Calculated properties

Task: estimate the HSE result for interstitial O near the Al2O3/Ga-terminated GaAs(001) interface (2.4 Å into the GaAs from interface 2, the lower cation-terminated (001) face of GaAs against Al2O3, bonded to 1 As + 1 Ga at charge 0, bonded to 4 Ga at charge -2) (remark: one site in one model; its depth differs with its charge; this method missed its lab check).
Answer: isotropic As-75 hyperfine coupling of the atom with the most spin (charge state -1) 185.8 MHz

Q: What does HSE give for an As dangling bond (backed by two Ga and one In) with Se in place of the As near the interface of Al2O3 on In0.5Ga0.5As(110) (0.6 Å into the In0.5Ga0.5As from interface 1, the upper (110) face of In0.5Ga0.5As against Al2O3) (remark: one site in one model; this method missed its lab check)?
A: The isotropic As-75 hyperfine coupling of the atom with the most spin (charge state +1) is 29.6 MHz.